Calculated properties

Calculations on an H atom (neighbours In at 1.92 Å (which has 5 O), Zn at 2.04 Å (3 O), In at 2.13 Å (5 O); nearest O at 2.33 and 2.60 Å) at an O vacancy holding one H (charge -1; as H on metal; the missing O was bonded to 2 In and 2 Zn; nearest metals Zn at 2.0 Å, In at 2.1 Å, In at 2.3 Å, Zn at 2.4 Å and Ga at 2.7 Å) in amorphous In-Ga-Zn oxide (In:Ga:Zn = 2:1:2) with r2SCAN (remark: such values missed their lab check, which had only other elements; a learned potential made the glass; it may ionize in a larger cell; metals trap two of the electrons, and in HSE06 such forms are almost never as stable as charge +1) yield a quadrupole coupling C_Q of ²H of -0.030 MHz and a field-gradient asymmetry η of 0.87.

With HSE06 on r2SCAN geometries, we obtain for an H atom (neighbours In at 1.73 Å (which has 4 O), Zn at 2.00 Å (4 O); nearest O at 2.34 and 2.64 Å) at an O vacancy holding two H (charge 0; as two H on metals; the missing O was bonded to 3 In and 1 Zn; nearest metals In at 2.1 Å, Zn at 2.3 Å, In at 2.5 Å, In at 2.6 Å and Zn at 3.4 Å) in amorphous mixed oxide of indium, gallium and zinc in the atomic proportions 1:1:2 (remark: such values missed their lab check, which had only other elements; a learned potential made the glass; includes a lasting rearrangement of the glass) a quadrupole coupling C_Q of ²H of 0.056 MHz and a field-gradient asymmetry η of 0.30.

With LAK on r2SCAN geometries, we obtain for an H atom (of a hydroxyl; nearest O at 0.983 and 1.78 Å; its O has Ga at 1.83 Å (which has 4 O), Ga at 2.07 Å (5 O)) at interstitial H (charge +1; as a hydroxyl; nearest metals Ga at 2.3 Å, Ga at 2.6 Å, Ga at 2.6 Å, Ga at 2.7 Å and Ga at 2.9 Å) in amorphous In-Ga oxide (In:Ga = 1:5) (remark: such values missed their lab check, which had only other elements; a learned potential made the glass) a quadrupole coupling C_Q of ²H of 0.232 MHz and a field-gradient asymmetry η of 0.12.

Calculations on an H atom (neighbours Ga at 1.59 Å (which has 3 O), In at 2.39 Å (5 O); nearest O at 2.30 and 2.60 Å) at an O vacancy holding one H (charge -1; as H on metal; the missing O was bonded to 1 In, 2 Ga and 1 Zn; nearest metals Ga at 1.8 Å, Ga at 2.1 Å, In at 2.3 Å, Zn at 2.4 Å and In at 3.7 Å) in amorphous InGaZnO4 with LAK on r2SCAN geometries (remark: such values missed their lab check, which had only other elements; a learned potential made the glass; metals trap two of the electrons, and in HSE06 such forms are almost never as stable as charge +1) yield a quadrupole coupling C_Q of ²H of 0.072 MHz and a field-gradient asymmetry η of 0.06.